First-principles data

compound & symmetry & case & theory & remark & result \\
\hline
UAs & Fm$\bar{3}$m & Y at the U position, 1 of 16 replaced & r2SCAN & - & average DOS within approximately ±0.4 eV of the Fermi level 1.195 states/eV per atom; near-E$_F$ spin polarization 77.24 %; total magnetic moment per cell 41.81 μB; maximum local spin moment 2.494 μB \\
Mg$_2$In$_9$Bi & P4/mmm & - & vdW-DF2 & - & average DOS within approximately ±0.4 eV of the Fermi level 0.433 states/eV per atom \\
Sc6Zn6SnSi2 & C2/m & - & r2SCAN & - & average DOS within approximately ±0.4 eV of the Fermi level 0.625 states/eV per atom; excess enthalpy over a mechanical mixture of Cmmm Sc$_2$Zn$_2$Sn and Cmmm Sc$_2$Zn$_2$Si 10.86 meV per atom \\
NiAs-type TiSe & P63/mmc & In substituting for Ti, 1 in 18 & r²SCAN+D3(BJ) & - & average DOS within approximately ±0.4 eV of the Fermi level 0.660 states/eV per atom \\
Co$_5$Pt$_6$Ni & Immm & - & PBEsol & - & average DOS within approximately ±0.4 eV of the Fermi level 1.204 states/eV per atom; near-E$_F$ spin polarization -49.18 %; G$_{VRH}$ 122.9 GPa; Hill Young's modulus E$_H$ 317.1 GPa; maximum local spin moment 1.871 μB; Poisson's ratio from the Hill-averaged bulk and shear moduli 0.290 \\
Ag8Cu & P-31m & neutral Cu-on-Ag antisite (next to 9 Ag and 3 Cu), 27-atom cell & HSE12 & doubtful & average DOS within approximately ±0.4 eV of the Fermi level 0.263 states/eV per atom \\
AmBi & R$\bar{3}$m & - & HSE06 & - & average DOS within approximately ±0.4 eV of the Fermi level 0.789 states/eV per atom; maximum local spin moment 6.532 μB \\
Nb$_4$GeSe$_8$ & C2/m & - & r²SCAN+rVV10 & - & average DOS within approximately ±0.4 eV of the Fermi level 0.489 states/eV per atom \\